Computed values

transition-state theory on optB88-vdW//r²SCAN+rVV10 run on bare Ru(0001), reaction Hacac → C5H7O2* + H* (by C-H scission; Hacac = acetylacetone (enol)), 1.01 nm² cell, gas at 10 Pa (remark: r2SCAN+rVV10 missed its lab check on sticking probabilities) finished: log10 of the rate constant from the adsorbed state in s⁻¹ at 250 °C = 12.9, log10(k_−1/s⁻¹) for the reverse step at 250 °C = 5.4, log10 of the reaction probability per surface collision at 250 °C = 0.0
transition-state theory on rev-vdW-DF2//r²SCAN+rVV10 run on TiN(100) (clean surface), reaction [C2H3O2]* + Mo(cht)(CO)3 → [C2H3O2]Mo(cht)(CO)2* + CO (Mo(cht)(CO)3 = tricarbonyl(cycloheptatriene)molybdenum) at a full inhibitor layer of acetic acid (bound by AcOH → C2H3O2* + ½ H2; 5.6 per nm²), less one molecule per cell,, 1.78 nm² surface unit cell, gas-phase pressure of 10 Pa (remark: not checked against measurements; a spectator ligand has slipped on or left its metal; an unconfirmed saddle; with estimated vibrations) finished: log10 of the rate constant from the adsorbed state in s⁻¹ at 250 °C = -12.3
transition-state theory on rev-vdW-DF2//r²SCAN+rVV10 run on Cu(100), with half a layer of Cl in fourfold hollows (c(2×2)), reaction SiMe3(NMe2) → C5H14NSi* + H* (by C-H scission, with the H going to the surface's Cl; SiMe3(NMe2) = (dimethylamino)trimethylsilane), 1.01 nm² cell, gas at 10 Pa (remark: this method missed its lab check on sticking probabilities; with estimated vibrations) finished: log10 of the rate constant from the adsorbed state in s⁻¹ at 250 °C = -6.3
transition-state theory on HSE06-D3(BJ)//r²SCAN+rVV10 run on native oxide of Co metal (wurtzite CoO(0001) model, 5.7 bridging OH groups per nm²), reaction O-H* + RuCp2 → O-Ru(C5H5)* + CpH (RuCp2 = bis(cyclopentadienyl)ruthenium), 1.40 nm² surface unit cell, gas-phase pressure of 10 Pa (remark: r2SCAN+rVV10 missed its lab check on sticking probabilities; with estimated vibrations) finished: log10 of the rate constant from the adsorbed state in s⁻¹ at 250 °C = -7.7
transition-state theory on rev-vdW-DF2//r²SCAN+rVV10 run on methylated a-SiO2 slab modeling SiOCH, bearing 2.8 Si-CH3 groups and 1.4 OH groups per nm², reaction O-H* + Hf(MeCp)2Me(OMe) → O-Hf(MeCp)2(OMe)* + CH4 (Hf(MeCp)2Me(OMe) = methoxo(methyl)bis(methylcyclopentadienyl)hafnium), 1.45 nm² surface unit cell, gas-phase pressure of 10 Pa (remark: this method missed its lab check on sticking probabilities; one patch of a glass that a learned potential made; the slab may have a lower form; with estimated vibrations) finished: log10 of the rate constant from the adsorbed state in s⁻¹ at 250 °C = 6.2
transition-state theory on optB88-vdW//r²SCAN+rVV10 run on amorphous Al2O3 with 7.2 OH per nm², reaction O-H* + Hf(NMe2)4 → O-Hf(NMe2)3* + HNMe2 (Hf(NMe2)4 = tetrakis(dimethylamido)hafnium) at a full inhibitor layer of acetic acid (bound by AcOH + OH* → C2H3O2* + H2O; 5.4 per nm²), less one molecule per cell,, 1.11 nm² cell, gas at 10 Pa (remark: not checked against measurements; from a constrained structure, not a true saddle; one patch of a glass that a learned potential made; the reference layer relaxed to a lower form; the slab has a lower form; with estimated vibrations) finished: log10 of the rate constant from the adsorbed state in s⁻¹ at 250 °C = -8.5
transition-state theory on rev-vdW-DF2//r²SCAN+rVV10 run on amorphous HfO2 with 6.7 OH per nm², reaction O-[C5H13O2Si]* + Hf(NMe2)4 → O-Hf(NMe2)3* + [C5H13O2Si]NMe2* (Hf(NMe2)4 = tetrakis(dimethylamido)hafnium) at a full inhibitor layer of trimethoxy(propyl)silane (bound by Si(nPr)(OMe)3 + H* → SiC5H13O2* + CH4O; 2.5 per nm²), less one molecule per cell,, 1.19 nm² cell, gas at 10 Pa (remark: not checked against measurements; from a constrained structure, not a true saddle; one patch of a glass that a learned potential made; the true top may be higher; with estimated vibrations) finished: log10 of the rate constant from the adsorbed state in s⁻¹ at 250 °C = -8.1
transition-state theory on HSE06-D3(BJ)//r²SCAN+rVV10 run on a-Si3N4 surface bearing 4.3 NH2 groups and 4.3 NH groups per nm², reaction N-H* + Hf(MeCp)2Me(OMe) → N-Hf(MeCp)2Me* + MeOH (Hf(MeCp)2Me(OMe) = methoxo(methyl)bis(methylcyclopentadienyl)hafnium) at a full inhibitor layer of acetic acid (bound by AcOH + NH2* → C2H3O2* + NH3; 4.3 per nm²), less one molecule per cell,, 1.16 nm² surface unit cell, gas-phase pressure of 10 Pa (remark: not checked against measurements; a spectator ligand has slipped on or left its metal; its edge-sharing tetrahedra may be unusually reactive; one patch of a glass that a learned potential made; the slab has a lower form; with estimated vibrations) finished: log10 of the rate constant from the adsorbed state in s⁻¹ at 250 °C = -13.5
transition-state theory on HSE06-D3(BJ)//r²SCAN+rVV10 run on Si0.5Ge0.5(100)-(2×1), with one H on each dimer atom, reaction Si-H* + SiH4 → Si-SiH3* + H2, 1.22 nm² cell, gas at 10 Pa (remark: r2SCAN+rVV10 missed its lab check on sticking probabilities; one random arrangement of the alloy; other bonds change too; with estimated vibrations) finished: log10 of the rate constant from the adsorbed state in s⁻¹ at 250 °C = -9.4
transition-state theory on optB88-vdW//r²SCAN+rVV10 run on amorphous Ta2O5 surface bearing 4.7 OH groups per nm², reaction O-H* + Ru(EtCp)(dmpd) → O-Ru(dmpd)* + EtCpH (Ru(EtCp)(dmpd) = (2,4-dimethylpentadienyl)(ethylcyclopentadienyl)ruthenium), 1.27 nm² surface unit cell, gas-phase pressure of 10 Pa (remark: r2SCAN+rVV10 missed its lab check on sticking probabilities; one patch of a glass that a learned potential made; the saddle may be that of another motion; the slab has a lower form; with estimated vibrations) finished: log10 of the rate constant from the adsorbed state in s⁻¹ at 250 °C = 1.8
transition-state theory on optB88-vdW//r²SCAN+rVV10 run on bare (110) face of tungsten, reaction [C5H14NSi]* + HfCp(NMe2)3 → NMe2* + [C5H14NSi]Hf(C5H5)(NMe2)2* (HfCp(NMe2)3 = (cyclopentadienyl)tris(dimethylamido)hafnium) at a full inhibitor layer of (dimethylamino)trimethylsilane (bound by SiMe3(NMe2) → SiC5H14N* + ½ H2; 2.0 per nm²), 1.48 nm² surface unit cell, gas-phase pressure of 10 Pa (remark: not checked against measurements; from a constrained structure, not a true saddle; with estimated vibrations) finished: log10 of the rate constant from the adsorbed state in s⁻¹ at 250 °C = -20.3
transition-state theory on ωB97M-V//r²SCAN+rVV10 run on hydroxylated m-ZrO2(-111) surface (4.5 bridging OH/nm²), reaction Zr(NMe2)4 → Zr(NMe2)3* + NMe2* (Zr(NMe2)4 = tetrakis(dimethylamido)zirconium) at a full inhibitor layer of bis(dimethylamino)dimethylsilane (bound by SiMe2(NMe2)2 + H* → SiC4H12N* + C2H7N; 2.3 per nm²), 1.33 nm² surface unit cell, gas-phase pressure of 10 Pa (remark: not checked against measurements; from a constrained structure, not a true saddle; the reference layer relaxed to a lower form; with estimated vibrations) finished: log10 of the rate constant from the adsorbed state in s⁻¹ at 250 °C = -43.7
transition-state theory on rev-vdW-DF2//r²SCAN+rVV10 run on 2×1-reconstructed Si(100) with both atoms of each dimer terminated by one H apiece, reaction Si-H* + Hf(NEtMe)4 → Si-NEtMe* + HfH(NEtMe)3 (Hf(NEtMe)4 = tetrakis(ethylmethylamido)hafnium), 1.18 nm² surface unit cell, gas-phase pressure of 10 Pa (remark: this method missed its lab check on sticking probabilities; a higher saddle may lie on the way; an unconfirmed saddle; crowded by its periodic images; from a constrained structure, not a true saddle; with estimated vibrations) finished: log10 of the rate constant from the adsorbed state in s⁻¹ at 250 °C = 1.4
transition-state theory on rev-vdW-DF2//r²SCAN+rVV10 run on bare Pt(111), reaction HfCp2Cl2 → Hf(C5H5)2Cl* + Cl* (HfCp2Cl2 = dichlorobis(cyclopentadienyl)hafnium), 1.07 nm² cell, gas at 10 Pa (remark: this method missed its lab check on sticking probabilities; a lower, reacted state exists; its electronic state is in doubt; the saddle covers only part of the step; the saddle may be that of another motion) finished: log10 of the rate constant from the adsorbed state in s⁻¹ at 250 °C = 10.3
transition-state theory on rev-vdW-DF2//r²SCAN+rVV10 run on NiAl(110) (clean surface), reaction HfCl4 → HfCl3* + Cl* at a full inhibitor layer of aniline (bound by aniline → C6H6N* + ½ H2; 4.3 per nm²), less one molecule per cell,, 0.92 nm² surface unit cell, gas-phase pressure of 10 Pa (remark: not checked against measurements; from a constrained structure, not a true saddle; the top may be a constrained point on the way into the layer; with estimated vibrations) finished: log10 of the rate constant from the adsorbed state in s⁻¹ at 250 °C = 6.6
transition-state theory on optB88-vdW//r²SCAN+rVV10 run on bare (110) face of molybdenum, reaction Mo(CO)6 → Mo(CO)5* + CO* at a full inhibitor layer of HCOOH (bound by HCOOH → CHO2* + ½ H2; 7.2 per nm²), less one molecule per cell,, 1.54 nm² surface unit cell, gas-phase pressure of 10 Pa (remark: not checked against measurements; from a constrained structure, not a true saddle; the inhibitors move aside, over an unknown barrier; the top may be a constrained point on the way into the layer; with estimated vibrations) finished: log10 of the rate constant from the adsorbed state in s⁻¹ at 250 °C = -6.5